crystal; space group; case; method; result
tetragonal Ti₄NbCo₅ intermetallic; P4/mmm; -; r²SCAN+rVV10; "density of states N(E) averaged over approximately E_F ± 0.2 eV 0.576 states/eV per atom; electron spin polarization in an energy window around E_F 63.14 %; maximum site-projected spin moment 1.551 Bohr magnetons"
MgY2B6; P6/mmm; -; r²SCAN+SOC; density of states N(E) averaged over approximately E_F ± 0.2 eV 0.287 states/eV per atom
hexagonal PrAuSn intermetallic; P6₃mc; constrained to the PrAuGe lattice; PBEsol+SOC; "density of states N(E) averaged over approximately E_F ± 0.2 eV 2.339 states/eV per atom; maximum site-projected spin moment 1.879 Bohr magnetons; highest atom-resolved orbital moment m_L in absolute value 1.704 Bohr magnetons"
orthorhombic Ta₂WTi₃ intermetallic; Amm2; -; PBEsol; "density of states N(E) averaged over approximately E_F ± 0.2 eV 1.373 states/eV per atom; G_VRH 57.08 GPa; Young's modulus (Voigt–Reuss–Hill average) 153.4 GPa; polarization-averaged intraband plasma energy 5.036 eV; directionally averaged resistivity–mean free path product 7.252 10⁻¹⁶ Ω m²; Poisson's ratio (Voigt–Reuss–Hill average) 0.343"
orthorhombic RhCu₃ intermetallic; Pmm2; -; r²SCAN; "density of states N(E) averaged over approximately E_F ± 0.2 eV 0.658 states/eV per atom; polarization-averaged intraband plasma energy 5.713 eV; directionally averaged resistivity–mean free path product 7.602 10⁻¹⁶ Ω m²"
trigonal C1 N1 V1 W1; P3m1; +1.6% [112̄0] uniaxial strain; vdW-DF-cx; "density of states N(E) averaged over approximately E_F ± 0.2 eV 0.226 states/eV per atom; average Fermi velocity 2.692 10⁵ m/s; strain energy per atom 4.220 meV/atom; σ_uniaxial (tensile > 0) 8.952 GPa"
tetragonal Ti₅Mo intermetallic; P4/mmm; -; r²SCAN+SOC; density of states N(E) averaged over approximately E_F ± 0.2 eV 1.783 states/eV per atom
orthorhombic TaNb₂Mn intermetallic; Immm; constrained to the HfNb₂Mn lattice; TM; "density of states N(E) averaged over approximately E_F ± 0.2 eV 0.634 states/eV per atom; average Fermi velocity 4.835 10⁵ m/s"
trigonal hafnium platinum selenide HfPt₂Se₆; P3̄m1; pressure: 8 GPa; LDA; density of states N(E) averaged over approximately E_F ± 0.2 eV 0.162 states/eV per atom
cubic iridium platinum germanide IrPtGe; F4̄3m; -; AM05+SOC; "density of states N(E) averaged over approximately E_F ± 0.2 eV 0.347 states/eV per atom; average Fermi velocity 8.559 10⁵ m/s"
orthorhombic niobium zirconium titanium nitride NbZrTi₂N₄; Pmm2; constrained to the HfZrTi₂N₄ lattice; mBEEF; density of states N(E) averaged over approximately E_F ± 0.2 eV 0.443 states/eV per atom
tetragonal Hf₂RhCu₃ intermetallic; P4mm; pressure: 16 GPa; WC; density of states N(E) averaged over approximately E_F ± 0.2 eV 0.487 states/eV per atom